Simulation summary

Task: estimate the r2SCAN+D3(BJ) result for a sheet of SnHgSe2 [R3m] (1 layer) (remark: doubtful).
Answer: conduction band minimum below the vacuum level 4.34 eV

Q: What does PBEsol give for a neutral C vacancy (V_C) in Au1 C2 Ga1 Ti4 [P6̄m2] (32-atom cell, chemical potentials of the pure elements)?
A: The formation energy is 2.89 eV.

Task: estimate the HSE06+BSE result for SrGaTaO5 [C2/c].
Answer: binding energy of the first direct exciton 0.717 eV, reflectance at 589 nm 12.37 % and refractive index at a wavelength of 589 nm 2.085

Q: What does MACE-MPA-0 (machine-learned potential) give for Al1 Cr2 Mn3 [P4/mmm]?
A: The GH is 108.3 GPa, the aggregate Young's modulus Y (VRH) is 261.9 GPa, the C11 is 257.0 GPa, the C12 is 87.03 GPa, the C13 is 84.79 GPa and the C33 is 329.6 GPa.

Q: What does r2SCAN give for the (0001) surface of RhCu2 [P-3m1] (12.5 Å film)?
A: The calculated energy band gap is 0.00 eV.

Task: estimate the r2SCAN result for Au5 Co1 In4 [Cm].
Answer: E_form -0.10 eV per atom

Q: What does PET-OMat-S (machine-learned potential) give for ordered Hf₀.₅Ti₀.₅Zr₄In [C2/m]?
A: The GH is 28.75 GPa, the aggregate Young's modulus Y (VRH) is 77.65 GPa, the highest zone-center phonon frequency of the computed cell is 180.8 cm⁻¹, the mixing energy relative to HfZr₄In and TiZr₄In in the Cmmm structure is 1.990 meV/atom, the polycrystalline Poisson's ratio ν (Hill average) is 0.350 and the longitudinal wave velocity of the polycrystalline aggregate is 4.119 km/s.

Q: What does r2SCAN give for a (1 1 0)-oriented surface of cadmium fluoride [P4₂/mnm] (d_slab = 18.1 Å)?
A: The VBM depth below vacuum is 8.27 eV.
Experiment gives CdF2 (Fm-3m) an ionisation energy of 11.7 eV (photoemission threshold, UPS).

Task: estimate the rVV10 result for a neutral Pt vacancy (V_Pt) (next to 4 Se and 2 Te) in ordered PtSe₁.₅Te₀.₅ [P1] (36-atom cell, chemical potentials of the pure elements).
Answer: formation energy 2.02 eV

Task: estimate the r2SCAN result for NiHf [P31m].
Answer: ρ_calc 12.53 g/cm³, mean nearest-neighbor separation 2.602 Å, a 7.619 Å, cell parameter along the c axis 5.626 Å and average distance from Hf to its 7 nearest neighbors 2.713 Å

Q: What does HSE06 give for H incorporated on the O sublattice (H_O) (site 2 of 2) in In1 O3 Sc1 [R3] (1/24 substitution)?
A: The calculated maximum bandgap in the neighbourhood of the Fermi energy is 3.145 eV, the calculated ε(lowest unoccupied) − ε(highest occupied) is 1.083 eV, the total magnetic moment per cell is 1 μ_B and the highest spin moment of any atom is 0.177 μ_B.

Task: estimate the HISS result for a (0 1 0)-oriented surface of In1 Mo1 O4 [Cmmm] (d_slab = 13.6 Å) (remark: doubtful: the run may have ended in a false, metastable or unconverged electronic or spin state).
Answer: workfunction 5.61 eV

Q: What does HISS give for SrCoTeO5 [C2/c]?
A: The calculated energy band gap is 3.89 eV.

Q: What does LDA give for Zr incorporated on the Pt sublattice (Zr_Pt) in L12 TiPt₃ (doped with 16.7% zirconium)?
A: The average DOS within approximately ±0.4 eV of the Fermi level is 0.704 states/eV per atom.

Task: estimate the HSE06 result for Ga incorporated on the Be sublattice (Ga_Be) in Be1 Hg1 S2 [P4̄m2] (1/8 substitution) (remark: doubtful: it includes the strain energy of another functional's geometry).
Answer: substitution energy 1.92 eV

Q: What does PBEsol give for a neutral Ir-on-Fe antisite in Fe2Ir9Rh [P4/mmm] (48-atom cell) (remark: doubtful)?
A: The average DOS within approximately ±0.4 eV of the Fermi level is 1.060 states/eV per atom, the spin polarization near the Fermi level is 5.83 %, the total magnetic moment per cell is 8.226 μ_B and the highest spin moment of any atom is 2.241 μ_B.

Q: What does r2SCAN give for a (112̄0)-oriented surface of N4 Nb1 Zr3 [R3̄m] (d_slab = 4.8 Å)?
A: The calculated energy band gap is 0.00 eV.

Task: estimate the PET-MAD-S 1.6 (machine-learned potential) result for a (101̄0)-oriented surface of Ca1 Sb1 [P6₃/mmc] (d_slab = 4.1 Å) (remark: doubtful: the cells may differ in a second way, such as a distortion that only some of them made, so their differences needn't come from the stated change).
Answer: surface energy σ 0.60 J/m²

Q: What does HSE06 give for a (112̄0)-oriented surface of As1 Sn2 Te1 [R3m] (d_slab = 4.1 Å)?
A: The average DOS within approximately ±0.2 eV of the Fermi level is 0.242 states/eV per atom.

Q: What does AM05 give for Cl substituting for S in CsCu3S2 [P-3m1] (1 in 12) (remark: doubtful: it includes the strain energy of another functional's geometry)?
A: The substitution energy is 1.51 eV.

Q: What does PET-OMat-S (machine-learned potential) give for a neutral Na vacancy in Na3N [Pm-3m] (32-atom cell, N-rich)?
A: The formation energy is 1.80 eV.

Task: estimate the rVV10 result for a 2D sheet of Ca1 Mg1 P2 Se6 [R3] (layer count 4).
Answer: conduction-band effective mass 0.49 m_e

Q: What does TM give for Pb incorporated on the Si sublattice (Pb_Si) (next to 4 Hf and 4 Si) in C49 hafnium disilicide [Cmcm] (doped with 5% lead)?
A: The average DOS within approximately ±0.4 eV of the Fermi level is 0.282 states/eV per atom.

Q: What does r2SCAN give for a (1 0 0)-oriented surface of Cu2 S1 Se2 Si1 [Cmc2₁] (d_slab = 5.7 Å)?
A: The VBM depth below vacuum is 5.17 eV.

Q: What does rVV10 give for Ca1 Cl2 O4 [Ccce]?
A: The conduction-band effective mass is 0.74 m_e.

Q: What does PET-OMat-S (machine-learned potential) give for a neutral Te vacancy (V_Te) in Ag2 Si1 Te4 Zn1 [I4̄2m] (32-atom cell, chemical potentials of the pure elements)?
A: The formation energy is 1.90 eV.

Q: What does HSE06 give for Mg4Pd3 [R-3] (remark: doubtful)?
A: The average DOS within approximately ±0.4 eV of the Fermi level is 0.326 states/eV per atom.

Task: estimate the AM05 result for a neutral Hf vacancy (V_Hf) in C3 Hf1 Ti2 [I4/mmm] (periodic cell with 30 atoms).
Answer: average DOS within approximately ±0.4 eV of the Fermi level 0.263 states/eV per atom

Q: What does HSE03 give for a (1 0 0)-oriented surface of Cu1 Ge2 La1 Rh1 [I4̄m2] (d_slab = 6.3 Å) (remark: doubtful: it includes the strain energy of another functional's geometry)?
A: The surface energy σ is 1.29 J/m².

Q: What does r2SCAN give for Al2 Ca1 Pt3 [P6/mmm]?
A: The a is 5.578 Å and the cell parameter along the c axis is 3.922 Å.

Q: What does N12 give for As1 Cd1 Ge1 P1 [Cc] (remark: doubtful: the gap is so narrow that the bands may be inverted)?
A: The directionally averaged hole effective mass (harmonic mean) is 0.066 m_e.

Task: estimate the PBEsol result for a neutral Ge-on-Al antisite (next to 1 Al and 2 Ge) in Sr3Al2SnGe [Imm2] (35-atom cell, from the pure elements).
Answer: formation energy -0.33 eV